Simulation summary

B₃Co₂FeMo₃ (Amm2, orthorhombic) / PBEsol / energy of formation: -0.43 eV/atom
SiTi(010) surface (Cmmm, orthorhombic), 8.2 Å film / r²SCAN / work function: 3.56 eV
C₃NbTaTi(110) surface (I4mm, tetragonal), 4.4 Å film / PBE / work function: 3.50 eV
Al₄NiPt₃ (R3, rhombohedral) / PBEsol / lattice constant a: 6.807 Å / lattice constant c: 8.312 Å
Ba₂O₁₂PbSrTi₄ (Cm, monoclinic) / PBE / mean electron mass: 0.84 m_e
Na2CdSnS4 (I-42m) / PBEsol / energy of formation: -0.76 eV/atom
rock-salt BaS(110) surface, 9.1 Å film / PBEsol / surface energy: 0.69 J/m2
IrLi₂O₆Re (R3, rhombohedral), neutral interstitial Li, 40-atom cell / PBEsol / largest shift of a host atom: 0.534 Å